DFT results

formula, symmetry, system, theory, result
LaPd8Cu4, I4/mmm, (100) surface, r²SCAN, surface energy γ 1.49 J m⁻²
BaSrMgWO₆, No. 216, -, r²SCAN, atomic volume 12.9 Å³ per atom
CuCdAlTe₃, No. 9, -, r²SCAN, E_form -0.46 eV atom⁻¹
YTiSbO₆, No. 149, -, Boltzmann equation in r2SCAN, "proportion of κ_L due to wave-like phonon tunnelling at 300 K (Boltzmann equation, r2SCAN) 3.00 %; anisotropy factor κ_lat(max)/κ_lat(min) at T = 300 K from the BTE with the r2SCAN meta-GGA 1.27; lowest directional κ_L at 300 K (r2SCAN, phonon BTE) 7.43 W m-1 K-1; mean ratio of phonon line width to phonon frequency at 300 K (DFT-BTE, r2SCAN) 1.70 %; average lattice thermal conductivity at 300 K (r2SCAN) 8.76 W m-1 K-1"
Sc7Ge2Te2, Imm2, (010) surface, r²SCAN, WF 3.70 eV
Cu₃SiTe₄, No. 121, -, r2SCAN+rVV10, net spin moment 0.00 μB/atom
RbSO₂F, No. 11, -, HSE06, calculated smallest direct gap 5.52 eV
Al₂PbTe, No. 122, "temperature: 300, mass of: Al, mass: 114.8", "Boltzmann equation in r2SCAN+rVV10, with Al's mass set to 114.8", "Tr(κ_ph)/3 at T = 300 K from the phonon Boltzmann equation at the r2SCAN level, with one atomic species assigned a different mass 5.71 W m-1 K-1; largest eigenvalue of κ_lat (r2SCAN, phonon BTE, T = 300 K, one element's mass altered) 5.91 W m-1 K-1; r2SCAN BTE phonon thermal conductivity κ_ph in the direction of poorest heat conduction at 300 K, with one element assigned a different mass 5.30 W m-1 K-1; ratio of maximum to minimum directional lattice thermal conductivity at 300 K from the Boltzmann transport equation with r2SCAN and an altered atomic mass for one element 1.11; isotopically pure average lattice thermal conductivity at 300 K (r2SCAN, BTE, one element's mass changed) 5.72 W m-1 K-1; r²SCAN BTE mode-averaged phonon linewidth normalized by frequency at 300 K with mass substitution on one element 1.04 %"
Sr₃Pd₂P₃(130) slab, No. 63, -, r²SCAN, surface energy γ 0.78 J m⁻²
BaCuSn2, Cmcm, (100) surface, r²SCAN, WF 3.25 eV
Na₃Rh₄Ga₄, No. 217, -, r²SCAN, calculated density 5.84 g cm⁻³; formation energy ΔE_cp relative to the most competing phases 167 meV atom⁻¹; cohesive energy of the solid 3.65 eV atom⁻¹; electronic density of states at the Fermi level N(E_F) 0.43 per eV per atom
La(CN2)Cl, P21/m, -, r2SCAN+rVV10, calculated smallest direct gap 3.96 eV
TiNbO₄, No. 65, -, r²SCAN, largest local moment 0.29 μB; magnetisation μ_0M 0.15 T; absolute value of the spin polarization at E_F 72 %; energy of the lowest non-ferromagnetic order relative to the ferromagnetic state 11 meV per magnetic atom
NaSn₄Te₅(011) slab, No. 71, -, r2SCAN+rVV10, surface energy γ 0.39 J m⁻²
SbTeSe₃(010) slab, No. 2, -, r2SCAN+rVV10, surface energy γ 0.32 J m⁻²
PtTi₃N₂, No. 194, -, r²SCAN, atomic volume 11.6 Å³ per atom